Tl2La2PaS6 (space group No. 12) was studied in r2SCAN+rVV10, where its hole mass (along b) equals 23 m_e and its hole mass (at 3° from a) equals 25 m_e.
BaPtAs2 (space group No. 10) was studied in r2SCAN+rVV10, where its elastic constant (C46) equals -33.8 GPa.
Cs3CdPu2S6 (space group No. 12) was studied in r2SCAN+rVV10, where its net moment equals 0.75 μB per atom.
In experiments on Ag6Si2O7 (monoclinic, P2/c), the density is 6.58 g/cm³ (single crystal). Ag6Si2O7 (space group P21) was studied in r2SCAN, where its energy above hull equals 20 meV/atom, its cohesive energy equals 4.38 eV/atom and its density equals 6.53 g/cm³.
Fr4HfPo4 (space group I-42m) was studied in r2SCAN+rVV10, where its mean Bader charge (Fr) equals 0.75 e, its mean Bader charge (Hf) equals 1.61 e and its mean Bader charge (Po) equals -1.15 e.
P (space group No. 164) was studied in r2SCAN+rVV10, where its field gradient Vzz (P) equals -6.91 ×10²¹ V/m² and its field gradient's asymmetry (P) equals 0.00.
C26H24CoF2N8O10 (space group P-1) was studied in r2SCAN+rVV10, where its electrons per atom (filled shells, N 2p) equals 3.3, its band centre from the valence band top (filled shells, N 2p) equals -6.64 eV, its electrons per atom (filled shells, H 1s) equals 0.6, its band centre from the valence band top (filled shells, H 1s) equals -7.52 eV, its electrons per atom (filled shells, F 2p) equals 5.1 and its band centre from the valence band top (filled shells, F 2p) equals -7.81 eV.
Within r2SCAN, Fe12CoGe3 (space group Pm-3m) is found to have a field gradient Vzz (Co) of 0.00 ×10²¹ V/m², a field gradient Vzz (Ge) of 0.15 ×10²¹ V/m², a field gradient's asymmetry (Ge) of 0.00, a quadrupole coupling size (Ge) of 0.704 MHz and a highest NQR line (Ge) of 0.117 MHz.
Within r2SCAN+rVV10, Cs2PuI4Br2 (space group No. 12) is found to have an energy of formation of -1.61 eV per atom.
Within r2SCAN, ScTiAg (space group No. 63) is found to have a states at the Fermi level per eV per atom of its element (Sc 3d) of 0.90, a states at the Fermi level per eV per atom of its element (Ti 3d) of 0.99 and a states at the Fermi level per eV per atom of its element (Ag 4d) of 0.067.
Within r2SCAN+rVV10, NdTeO3Br (space group No. 129) is found to have an energy of formation of -2.13 eV per atom.
Within r2SCAN, VIrPt2 (space group Ama2) is found to have a states at Fermi level with spin-orbit coupling of 0.89 per eV per atom and a cohesive energy with spin-orbit coupling of 5.79 eV/atom.